Simulation summary

a single W adatom on Cu(100) under 3% of biaxial compression
functional: transition-state theory on r2SCAN+rVV10
remark: not checked against measurements; the adatom is metastable, as it's lower once it enters or rearranges the surface; functionals disagree on its spin
hopping rate per path in the easiest direction at 25 °C: 150 s⁻¹
hopping rate per path in the easiest direction at 100 °C: 17000 s⁻¹
hopping rate per path in the easiest direction at 250 °C: 3.7e+06 s⁻¹
hopping rate per path in the easiest direction at 400 °C: 7.2e+07 s⁻¹

single Al atom adsorbed on the Ag(111) surface at a biaxial tensile strain of 3%
functional: transition-state theory on r2SCAN+rVV10
remark: not checked against measurements; only a scale, as the barrier is under 3 kT
hopping rate per path in the easiest direction at 25 °C: 7.1e+11 s⁻¹
hopping rate per path in the easiest direction at 100 °C: 9.4e+11 s⁻¹
hopping rate per path in the easiest direction at 250 °C: 1.3e+12 s⁻¹
hopping rate per path in the easiest direction at 400 °C: 1.5e+12 s⁻¹